Simulation summary

P-doped SnO2 (P42/mnm, 4.17% of Sn sites substituted, 1.1×10²¹ cm⁻³), periodically doped with neutral impurities, r2SCAN cell parameters from before doping, excluding SOC by TASK on r2SCAN geometries (remark: not checked against measurements) → impurity potential seen by electrons 1.50 eV from E_C at a crystal momentum transfer of 0.65 Å⁻¹ (rms matrix element × V_cell) 2 eV Å³